Calculated properties

Q: What does PBE give for the (0001) surface of rhombohedral Bi (space group R-3m) (7.7 Å film)?
A: The D(E) averaged from about 0.2 eV below to about 0.2 eV above EF is 0.125 states/eV per atom.

Q: What does r2SCAN give for a (11-20) slab of W2NbHfC3 (space group R3m) (film 4.7 angstroms in thickness) (remark: doubtful: it includes the strain energy of another functional's geometry)?
A: The surface formation energy is 3.01 J/m².